electron-impact ion-pair formation from gas-phase CH₂=CF giving C₂HF⁺ and H⁻, parent molecule: 1-fluorovinyl radical by CCSD(T)//ωB97X-D3(BJ) (remark: not checked against measurements) => thermochemical threshold energy at 0 K 12.62 eV
surface reaction CuCl(ads) + B(ads) → Cu(ads) + BCl(ads) on Cu(111) by optB88-vdW//rev-vdW-DF2 (remark: the same calculation in rev-vdW-DF2 missed its lab check; the saddle is only one stage's, and another may be higher; a lower minimum lies just before the saddle; DFT didn't follow the whole path; the top lies below the separated reactants or products) => activation barrier from the separately adsorbed reactants -0.22 eV
gas-phase electron–TiCl₄(AsH₃) collision process yielding the TiCl₃(AsH₃)⁺ fragment ion, a neutral Cl atom and 2 free electrons by PBE0-D3(BJ)//ωB97X-D3(BJ) (remark: not checked against measurements) => thermochemical threshold energy at 0 K 10.80 eV
(101) face of alpha-cristobalite SiO₂ carrying 4.9 hydroxyls per square nanometre as single silanols, surface O atom (bonded to Si, and to Hf of the adsorbate; 0.2 Å above the adsorbate-free surface's top heavy atom) beside the adsorbed product of the step O-Hf(MeCp)2(OMe)* + H → O-Hf(MeCp)2* + MeOH (earlier: Hf(MeCp)2Me(OMe) binds at O-H and loses Me as CH4), 0.61 nm⁻² coverage by HSE06 ΔSCF on r2SCAN+rVV10 geometries (remark: its lab check passed, but had no case like this; the product may have lower forms) => core-level O 1s binding energy (from the vacuum level of the adsorbate-free surface, calibrated to one measured line) 536.32 eV, core-level O 1s binding-energy shift (relative to the substrate's own line) -1.63 eV
orthorhombic iridium monosilicide (IrSi) (space group Pnma), (011) face, outer planes as cut: Si2/Ir2/Ir2/Si2 at depths of 0.0/0.8/1.1/1.8 Å, axes: 5.6 × 3.3 × 6.3 Å by RPBE//rev-vdW-DF2 (remark: not checked against measurements) => surface energy 1.38 J/m²
antipolar orthorhombic (Pbca) Hf0.5Zr0.5O2 with Ni on 9.38% of the cation sites and compensating vacancies on 4.69% of the O sites, stress-free, one quasi-random Zr15Hf14Ni3O61 cell by HSE06 on r2SCAN+rVV10 geometries (remark: not checked against measurements; an electronic state is unsure) => energy relative to the polar Pca21 phase -10.2 meV per formula unit
cubic nickel disilicide (NiSi₂) (space group Fm3̄m), shear displacement of 1/2[11̄0] across the (111) slip plane, d = 1.55 Å between the atomic planes on either side of the cut by RPBE on r2SCAN geometries (remark: not checked against measurements) => unstable stacking fault energy (relaxed only along the normal) 934 mJ/m²
an O vacancy with added 2 H near the interface of amorphous Al2O3 on bixbyite In2O3(001), 7.3 Å into the bixbyite In2O3 from interface 1 by r2SCAN (remark: one site in one model; not checked against measurements) => binding energy (positive if bound) relative to 2 separate atoms of interstitial H 7.3 Å into the bixbyite In2O3 (Fermi level at the CBM of bixbyite In2O3) -0.29 eV
P-covered θ-CuAl₂(001) surface with Al termination (atomic P adlayer), supercell area of 1.46 nm² by rev-vdW-DF2 (remark: not checked against measurements; the surface itself rearranges; may be far too high, as forms that rebuild the surface were set aside) => mean formation energy per adsorbate (10.9 per nm², against PH3(g) and H2(g)) -0.66 eV, mean formation energy per adsorbate (13.7 per nm², against PH3(g) and H2(g)) -0.44 eV
bare W(110), C atom (in C6H5CoO; bonded to O and Co, and to 3 W of the surface) of the adsorbed product of the step CoCp(CO)2 → Co(C5H5)(CO)* + CO*, coverage 0.88 per nm² by RPBE ΔSCF on r2SCAN+rVV10 geometries (remark: not checked against measurements; the product may have lower forms) => core-level C 1s binding-energy shift (relative to C bonded to O and Co in gaseous CoCp(CO)2, after adding the adsorbate-free surface's work function) -3.34 eV
Ir(211) surface with adsorbed 1,3-cyclohexadiene, 1.82 nm² cell, chd: 1,3-cyclohexadiene by r2SCAN+rVV10//rev-vdW-DF2 (remark: not checked against measurements) => mean adsorption energy per adsorbate (negative if bound) (0.5 per nm²) -3.91 eV, mean adsorption energy per adsorbate (negative if bound) (1.1 per nm²) -3.86 eV, mean adsorption energy per adsorbate (negative if bound) (1.6 per nm²) -3.79 eV, mean adsorption energy per adsorbate (negative if bound) (2.2 per nm²) -3.74 eV, mean adsorption energy per adsorbate (negative if bound) (2.7 per nm²) -3.08 eV, mean adsorption energy per adsorbate (negative if bound) (3.3 per nm²) -2.45 eV
bare a-InGaZnO₄, C atom (bonded to 2 O, and to O of the surface) of intact adsorbed CO2, 0.86 nm⁻² coverage by r2SCAN on r2SCAN+rVV10 geometries (remark: one small patch, and a learned potential made the glass; a bond of the surface opens; less sure, as electrons probably drifted into a level that the hole pulls down) => Bader charge of C (with the core hole, counting its charge) 0.94 e, adsorbate's gain of Bader electrons with the core hole (which overstates the charge transfer) 1.00
wurtzite BeO alloyed with Mg at 16.7% of the cation sites, 0 GPa, Be₄₀Mg₈O₄₈ quasirandom supercell, single configuration by LDA (remark: not checked against measurements) => electromechanical coupling kt² 4.7 %
ring opening of Si(OH)₂O(SiH₂O) (a cluster model for strained SiO₂) by H₃PO₄ in water at the Si–O bond of Si(OH)₂-O, 3 extra explicit H2O, [etchant] = 1 M, associative pathway by PBE0-D3(BJ)/SMD//B3LYP-D4 (remark: this method missed its lab check) => Gibbs energy of the reactant complex relative to the separated reactants (25 °C) 9.4 kJ/mol, Gibbs energy of the first transition state relative to the separated reactants (Si-O forms, 25 °C) 21.1 kJ/mol, Gibbs energy of the first intermediate relative to the separated reactants (adduct, 25 °C) -9.8 kJ/mol, Gibbs energy of the second intermediate relative to the separated reactants (adduct, 25 °C) 11.5 kJ/mol, Gibbs energy of the third transition state relative to the separated reactants (Si-O breaks and 2 H transfers, 25 °C) 17.4 kJ/mol, Gibbs energy of the product complex relative to the separated reactants (25 °C) -88.6 kJ/mol
p(2×1)-O/Mo(110) (0.5 ML, threefold hollow), surface Mo atom (bonded to O and 10 Mo, and to O and Mo of the adsorbate; 1.3 Å below the adsorbate-free surface's top heavy atom) beside intact adsorbed MoO2Cl2, 0.89 nm⁻² coverage by PBEsol ΔSCF on r2SCAN+rVV10 geometries (remark: its lab check passed, but had no case like this; partly dissociated, with a bond stretched by over 18%) => core-level Mo 3d5/2 binding energy (from the Fermi level, calibrated to one measured line) 227.91 eV, core-level Mo 3d5/2 binding-energy shift (relative to the substrate's own line) 0.01 eV
amorphous Si₃N₄ surface with 4.3 NH₂ nm⁻² and 4.3 NH nm⁻², tricarbonyl(1,3-cyclohexadiene)ruthenium adsorbed on a full inhibitor layer of acetylacetone (enol) (bound by Hacac + NH2* → C5H7O2* + NH3; 3.4 per nm²), less one molecule per cell,, in-plane cell area 1.16 nm², pressure of the gas 10 Pa by transition-state theory on ωB97M-V//r2SCAN+rVV10 (remark: not checked against measurements; one patch of a glass that a learned potential made; the slab has a lower form; with estimated vibrations) => log10 of the equilibrium fractional coverage by the intact molecule, ignoring reactions (250 °C) -6.7
the reaction CH2CN* + O* → CHCN* + OH* on Ni(111) by harmonic transition-state theory on rev-vdW-DF2 (remark: this method missed its lab check on barriers) => log10 of the forward rate constant in s⁻¹ (200 °C, per site at unit coverages) -0.2, log10 of the forward rate constant in s⁻¹ (300 °C, per site at unit coverages) 2.1, log10 of the forward rate constant in s⁻¹ (400 °C, per site at unit coverages) 3.7, log10 of the backward rate constant in s⁻¹ (300 °C, per site at unit coverages) 5.0
Σ29 (423)[11-2] symmetric tilt grain boundary in CsCl-type RhAl by r2SCAN => shortest Al-Al distance 2.50 Å, shortest Al-Rh distance 2.35 Å, shortest Rh-Rh distance 2.73 Å
pristine (001) facet of monoclinic-phase WO₃, ordered monolayer of the phosphonic acid C12H24F3O3P (R-PO(OH)2 → RPO3H* + H*, R = 12,12,12-trifluorododecyl, H* on a surface anion), grafting density 1.84 molecules/nm², 1 per simulation cell by rev-vdW-DF2 (remark: not checked against measurements; protons moved, so the layer isn't quite the equation's product) => reaction energy per molecule (from the uncoated surface and the gas, negative if favourable) -2.88 eV, reaction energy per area (from the uncoated surface and the gas, negative if favourable) -5.3 eV/nm²
amorphous SiOCN (hydrogen content 11 at.%, cell composition Si₄₀O₄₀N₁₈C₁₀H₁₄), reaction Si-N + HCl → Si-Cl + H-N of one molecule with one Si-N bond, cleavage of one typical 1.81 Å bond between the attacked Si (bonded to 2 O, 2 N) and N (bonded to 3 Si, at 106° and 127° to the cleaved bond) by PBE0-D3(BJ) on r2SCAN+rVV10 geometries (remark: not checked against measurements; the glass is a bond-switching model) => energy of the molecule beside the bond before it reacts (relative to the free gas and the empty glass) -0.08 eV
surface decomposition of SiClF₂* to SiClF* + F* on the Si termination of tetragonal-phase WSi₂(112) by harmonic transition-state theory on rev-vdW-DF2 (remark: this method missed its lab check on barriers; the surface itself rearranges) => log10 of the forward rate constant in s⁻¹ (200 °C) 8.7, log10 of the forward rate constant in s⁻¹ (300 °C) 9.3, log10 of the forward rate constant in s⁻¹ (400 °C) 9.8, log10 of the backward rate constant in s⁻¹ (300 °C, per site at unit coverages) 8.0
clean InP(110), reaction Si (adatom) + In (top layer) → Si (top layer) + In (adatom) (incorporation of an adatom), 1.47 nm² cell by RPBE//r2SCAN+rVV10 (remark: not checked against measurements) => incorporation energy (negative if favourable) -1.45 eV
O vacancy near the o-Hf₀.₅Zr₀.₅O₂(100)/a-SiO₂ interface, at a depth of 3.0 Å in amorphous SiO₂ from interface 1, 2-fold coordinated by Si by HSE06 (remark: one site in one model) => net spin moment (charge state +2) 0.00 μB, shortest distance across the vacancy, Si-Si (charge state +2) 4.66 Å
O vacancy near the amorphous HfO₂/amorphous InGa₃Zn₂O₈ interface, 5.5 Å into the amorphous HfO2 from interface 2, total charge 0, reaction: the O vacancy + H2 → 2 H on its cations by RPBE (remark: one path at one site in one model; the start was held apart, and is no minimum; the H2 is bound to the site; may include a change elsewhere in the stack; not checked against measurements) => reaction energy (final less initial state) -1.68 eV